Q: What does r²SCAN give for Co2Si (dicobalt silicide) (space group Fm-3m, No. 225) (+2% biaxial strain in the (001) plane, other dimensions held)?
A: The lowest optical phonon at the zone centre (negative if imaginary) is 209.5 cm⁻¹.